First-principles data

Within HSE06 on r²SCAN geometries, a Zn atom (neighbours O at 1.85, 1.96 and 2.04 Å; H at 1.65 Å; nearest metal Zn at 2.68 Å; 1.65 Å from the defect) at an O vacancy holding one H (charge +1; as H on metal; the missing O was bonded to 1 In, 1 Ga and 2 Zn; nearest metals Zn at 1.9 Å, Zn at 2.0 Å, Ga at 2.1 Å, In at 2.4 Å and In at 3.3 Å) in amorphous In-Ga-Zn oxide (In:Ga:Zn = 2:3:1) (remark: such values missed their lab check; a learned potential made the glass) is found to have a quadrupole coupling C_Q of ⁶⁷Zn of -24.8 MHz and a field-gradient asymmetry η of 0.66.

A Zn atom (bonded to 4 O at 1.93 to 2.03 Å) in amorphous oxide of Ga and Zn in the atomic ratio 2:1 (defect-free, melt-quenched sample 8) was studied in r²SCAN with semicore states (remark: such values missed their lab check; a learned potential made the glass), where its quadrupole coupling C_Q of ⁶⁷Zn equals 12.3 MHz.

Within r2SCAN meta-GGA, a Zn atom (bonded to 4 O; 3.08 Å from the defect) at interstitial H (charge -1; as a hydroxyl; nearest metals Ga at 2.3 Å, Zn at 2.6 Å, Ga at 2.6 Å, In at 2.8 Å and In at 2.8 Å) in amorphous In-Ga-Zn oxide (In:Ga:Zn = 2:1:3) (remark: such values missed their lab check; a learned potential made the glass; metals trap two of the electrons, and in HSE06 such forms are almost never as stable as charge +1; includes a lasting rearrangement of the glass; the sign means little, as η is near 1) is found to have a quadrupole coupling C_Q of ⁶⁷Zn of 16.7 MHz and a field-gradient asymmetry η of 0.98.

Within LAK on r²SCAN geometries, a Zn atom (bonded to 5 O at 1.94 to 2.45 Å) in amorphous In-Zn oxide (In:Zn = 1:2) (defect-free, quenched sample 3) (remark: such values missed their lab check; a learned potential made the glass) is found to have a quadrupole coupling C_Q of ⁶⁷Zn of -12.3 MHz.

A Zn atom (with a share of the trapped electrons; neighbours O at 1.96, 2.01 and 2.01 Å; nearest metal Zn at 2.80 Å; 1.48 Å from the defect) at an O vacancy (charge 0; the missing O was bonded to 1 In and 3 Zn; nearest metals Zn at 1.5 Å, Zn at 1.5 Å, In at 2.1 Å, Zn at 2.5 Å and Zn at 3.0 Å) in amorphous oxide of In and Zn in the atomic ratio 1:3 was studied in r2SCAN meta-GGA (remark: such values missed their lab check; a learned potential made the glass; it may ionize in a larger cell; the sign means little, as η is near 1), where its quadrupole coupling C_Q of ⁶⁷Zn equals 10.0 MHz and its field-gradient asymmetry η equals 0.95.

Within LAK on r²SCAN geometries, a Zn atom (with a share of the trapped electrons; neighbours O at 1.97, 1.98 and 2.16 Å; nearest metal Zn at 2.48 Å; 1.66 Å from the defect) at an O vacancy holding one H (charge -1; as H on metal; the missing O was bonded to 4 Zn; nearest metals Zn at 1.6 Å, Zn at 1.7 Å, Zn at 1.7 Å, Zn at 2.2 Å and Zn at 3.5 Å) in amorphous oxide of Ga and Zn in the atomic ratio 1:5 (remark: such values missed their lab check; a learned potential made the glass; metals trap two of the electrons, and in HSE06 such forms are almost never as stable as charge +1) is found to have a quadrupole coupling C_Q of ⁶⁷Zn of 20.4 MHz and a field-gradient asymmetry η of 0.83.

A Zn atom (bonded to 4 O; 3.32 Å from the defect) at an O vacancy with one H 3.7 Å away (charge -1; as H on metal; the missing O was bonded to 1 Ga and 3 Zn; the metals nearest to the vacant site are Ga at 1.3 Å, Ga at 1.7 Å, Zn at 2.3 Å, Zn at 3.3 Å and Zn at 3.4 Å) in amorphous InGaZnO_x (In/Ga/Zn molar ratio 1/3/6) was studied in LAK on r²SCAN geometries (remark: such values missed their lab check; a learned potential made the glass; metals trap two of the electrons, and in HSE06 such forms are almost never as stable as charge +1), where its quadrupole coupling C_Q of ⁶⁷Zn equals 10.9 MHz.

A Zn atom (bonded to 4 O; 3.47 Å from the defect) (the higher in coupling of 2 such) at an O vacancy (charge 0; the missing O was bonded to 2 Ga and 2 Zn; nearest metals Ga at 1.5 Å, Ga at 1.6 Å, Zn at 2.5 Å, Zn at 2.8 Å and Zn at 3.3 Å) in amorphous InGaZnO_x (In/Ga/Zn molar ratio 1/1/4) was studied in HSE06 on r²SCAN geometries (remark: such values missed their lab check; a learned potential made the glass; includes a lasting rearrangement of the glass), where its quadrupole coupling C_Q of ⁶⁷Zn equals 12.4 MHz.

A Zn atom (bonded to 4 O; 3.65 Å from the defect) (the higher in coupling of 2 such) at an O vacancy (charge 0; the missing O was bonded to 1 In and 2 Zn; nearest metals Zn at 1.4 Å, Zn at 1.7 Å, In at 1.9 Å, Zn at 3.4 Å and Zn at 3.5 Å) in amorphous In-Zn oxide (In:Zn = 1:1) was studied in HSE06 on r²SCAN geometries (remark: such values missed their lab check; a learned potential made the glass), where its quadrupole coupling C_Q of ⁶⁷Zn equals 25.6 MHz.

Within HSE06 on r²SCAN geometries, a Zn atom (bonded to 4 O; 3.45 Å from the defect) at an O vacancy (charge +2; the missing O was bonded to 2 Ga and 1 Zn; nearest metals Ga at 2.7 Å, Ga at 3.2 Å, Ga at 3.3 Å, Zn at 3.4 Å and Ga at 3.5 Å) in amorphous oxide of Ga and Zn in the atomic ratio 1:1 (remark: such values missed their lab check; a learned potential made the glass; includes a lasting rearrangement of the glass) is found to have a quadrupole coupling C_Q of ⁶⁷Zn of 14.2 MHz.

Within r²SCAN with semicore states, a Zn atom (bonded to 4 O at 1.89 to 2.14 Å) in amorphous InGaZnO_x (In/Ga/Zn molar ratio 1/1/2) (defect-free, melt-quenched sample 8) (remark: such values missed their lab check; a learned potential made the glass) is found to have a quadrupole coupling C_Q of ⁶⁷Zn of 28.4 MHz.

A Zn atom (bonded to 5 O at 2.03 to 2.28 Å) in amorphous oxide of In and Zn in the atomic ratio 1:5 (defect-free, melt-quenched sample 5) was studied in r²SCAN with semicore states (remark: such values missed their lab check; a learned potential made the glass), where its quadrupole coupling C_Q of ⁶⁷Zn equals 19.2 MHz.